First-principles data

| crystal | space group | system | theory | remark | specific surface energy [J/m^2] |
|---|---|---|---|---|---|
| Nb-Au compound NbAu4 | I4/mmm, No. 139 | (101) facet, 8.6 Å thick layer | PET-OMat-S (machine-learned potential) | - | 1.2 |
| MgTlO6I | P312, No. 149 | (11-20) facet, 10.4 Å thick layer | LDA | doubtful: it includes the strain energy of another functional's geometry | 1.5 |
| Zr-Au-Ga compound ZrAu2Ga | Fm-3m, No. 225 | (110) facet, 4.6 Å thick layer | GGA-PBEsol | - | 1.2 |
| La6RuSn2 | P-62m | (10-10) surface, 21.8 Å film | optB88-vdW | doubtful: it includes the strain energy of another functional's geometry | 0.9 |
| TiRuO4 | P21/c | (001) surface, 9.7 Å film | GGA-PBEsol | - | 1.3 |
| Y2SiSe | R-3m, No. 166 | (10-10) facet, 4.7 Å thick layer | PET-OMat-S (machine-learned potential) | - | 1.0 |
| PuCu2Si2 (plutonium copper silicide) | I4/mmm, No. 139 | (100) facet, 7.9 Å thick layer | GGA-PBEsol | not the ground state | 1.8 |
| Pt-Ni-Cu compound Pt5NiCu6 | Immm, No. 71 | (001) facet, 17.1 Å thick layer | EAM (force field) | - | 2.5 |
| NaTlO2 (sodium thallium oxide) | I41/amd, No. 141 | (101) facet, 8.5 Å thick layer | r2SCAN+D3(BJ) | - | 0.8 |
| Ta2WO6 | P42/mnm | (001) surface, 16.9 Å film | HSE | doubtful: it includes the strain energy of another functional's geometry | 1.9 |
| Al5As3Sb2 | Imm2, No. 44 | (010) facet, 10.4 Å thick layer | PBEsol+D3 | doubtful: it includes the strain energy of another functional's geometry | 0.8 |
| Ag2In2Sn | P4/mbm | (101) surface, 9.1 Å film | r2SCAN+SOC | doubtful: it includes the strain energy of another functional's geometry | 0.4 |
| Sc2PBi | R-3m, No. 166 | (11-20) facet, 3.8 Å thick layer | BEEF-vdW | doubtful: it includes the strain energy of another functional's geometry | 0.9 |
| Ca2SF2 | P-3m1, No. 164 | (10-11) facet, 9.0 Å thick layer | SG4 | doubtful: it includes the strain energy of another functional's geometry | 1.2 |
| CuGaTe2 (copper gallium telluride) | P3m1, No. 156 | (11-20) facet, 8.5 Å thick layer | mBEEF | doubtful: it includes the strain energy of another functional's geometry | 0.2 |
| Ti2VO6 (titanium vanadium oxide) | Pnnm, No. 58 | (100) facet, 7.0 Å thick layer | HSE | - | 0.9 |
| Sr2HgAsSb | Cmc21, No. 36 | (100) facet, 4.6 Å thick layer | r²SCAN | - | 0.7 |
| Sc3MoN4 (scandium molybdenum nitride) | P2/c, No. 13 | (010) facet, 12.4 Å thick layer | HSE12 | doubtful: it includes the strain energy of another functional's geometry | 2.5 |
| Cu-In compound CuIn3 | P21/m, No. 11 | (010) facet, 3.9 Å thick layer | GGA-PBEsol | - | 0.9 |
| Ta-Sn compound TaSn2 | I4/mcm, No. 140 | (101) facet, 8.6 Å thick layer | rVV10 | doubtful: it includes the strain energy of another functional's geometry | 1.2 |
| La3Bi2Se (lanthanum bismuth selenide) | P-3m1, No. 164 | (10-10) facet, 11.7 Å thick layer | HSE03 | doubtful: it includes the strain energy of another functional's geometry | 1.2 |
| CaPtH4 (calcium platinum hydride) | Immm, No. 71 | (100) facet, 5.8 Å thick layer | r²SCAN | - | 0.7 |
| VO (vanadium oxide) | P4/nmm, No. 129 | (001) facet, 17.9 Å thick layer | r²SCAN | - | 0.9 |
| Y3Fe4Ga4 | I-43m | (001) surface, 10.9 Å film | LDA | doubtful: it includes the strain energy of another functional's geometry | 1.9 |
| YNiF5 (yttrium nickel fluoride) | C2/c, No. 15 | (110) facet, 10.1 Å thick layer | HSE | not the ground state | 0.8 |
| CdZn2Te3 (cadmium zinc telluride) | Imm2, No. 44 | (010) facet, 13.2 Å thick layer | HSE | - | 0.3 |
| SrZnSb2 (strontium zinc antimonide) | I4/mmm, No. 139 | (100) facet, 10.9 Å thick layer | GGA-PBEsol | - | 0.7 |
| W-Ag compound W7Ag | Cmmm, No. 65 | (010) facet, 8.9 Å thick layer | r2SCAN+SOC | doubtful: it includes the strain energy of another functional's geometry | 3.1 |
| RbNaHg2Br6 (rubidium sodium mercury bromide) | R-3, No. 148 | (11-20) facet, 14.2 Å thick layer | PBEsol+D3 | doubtful: it includes the strain energy of another functional's geometry | 0.3 |
| HfTiSi (hafnium titanium silicide) | Pnma, No. 62 | (010) facet, 3.6 Å thick layer | MACE-MPA-0 (machine-learned potential) | - | 2.1 |
| Ta-Ni compound TaNi | P4/nmm, No. 129 | (001) facet, 5.8 Å thick layer | WC | doubtful: it includes the strain energy of another functional's geometry | 4.0 |
| V2NbTa2C5 (vanadium niobium tantalum carbide) | I4/mmm, No. 139 | (110) facet, 4.3 Å thick layer | HSE | doubtful: it includes the strain energy of another functional's geometry | 1.6 |